| Crystal | Space group | System | Method | Remark | Result |
|---|---|---|---|---|---|
| titanium orthosilicate | Pmc21 | - | rev-vdW-DF2 | doubtful | harmonic average of the effective mass of holes over crystal directions 1.724 m_e |
| Sn3S5Se | R3 | - | DFT-PBE | - | harmonic average of the effective mass of holes over crystal directions 0.746 m_e |
| Al2AsSb | R3m | - | DFT-PBEsol | - | harmonic average of the effective mass of holes over crystal directions 0.170 m_e |
| antimony sulfoiodide | Pnma | - | DFT (LDA) | - | harmonic average of the effective mass of holes over crystal directions 0.571 m_e |
| Si2As3PO14 | P1 | - | DFT-PBE | - | harmonic average of the effective mass of holes over crystal directions 2.398 m_e |
| BaSrF2Cl2 | Imma | - | DFT (LDA) | - | harmonic average of the effective mass of holes over crystal directions 1.374 m_e; isotropic shear modulus μ (Hill approximation) 24.45 GPa; E_VRH 64.32 GPa; highest zone-center phonon frequency of the computed cell 323.0 cm⁻¹; ΔH_mix relative to SrFCl (P4/nmm) and BaFCl (P4/nmm) 13.96 meV per atom; Poisson's ratio (Voigt–Reuss–Hill average) 0.315 |
| Be3Zn3Se3Te2S | P31m | - | DFT-PBEsol | - | harmonic average of the effective mass of holes over crystal directions 0.377 m_e; isotropic shear modulus μ (Hill approximation) 34.36 GPa; E_VRH 87.70 GPa; highest zone-center phonon frequency of the computed cell 500.0 cm⁻¹; Poisson's ratio (Voigt–Reuss–Hill average) 0.276; longitudinal acoustic velocity (polycrystalline average) 4.729 km s⁻¹ |
| rucklidgeite (PbBi2Te4) | R-3m | free-standing 2D crystal, 1-layer slab | r2SCAN+rVV10 | - | harmonic average of the effective mass of holes over crystal directions 0.262 m_e |
| SnMoO5 | Pmc21 | - | r2SCAN+SOC | - | harmonic average of the effective mass of holes over crystal directions 4.326 m_e |
| SnGeSi2O8 | C2 | - | DFT-PBE | - | harmonic average of the effective mass of holes over crystal directions 3.716 m_e; isotropic shear modulus μ (Hill approximation) 22.82 GPa; E_VRH 46.65 GPa; highest zone-center phonon frequency of the computed cell 1056 cm⁻¹; ΔH_mix relative to GeSiO4 (C2221) and SnSiO4 (C2221) 1.386 meV per atom; Poisson's ratio (Voigt–Reuss–Hill average) 0.022 |
| InGaSSe | R3m | - | PBE+D3(BJ) | - | harmonic average of the effective mass of holes over crystal directions 0.231 m_e |
| chromium(III) oxychloride | Pmmn | - | r2SCAN+rVV10 | - | harmonic average of the effective mass of holes over crystal directions 1.110 m_e; largest local spin magnetic moment μ_spin 2.435 μ_B |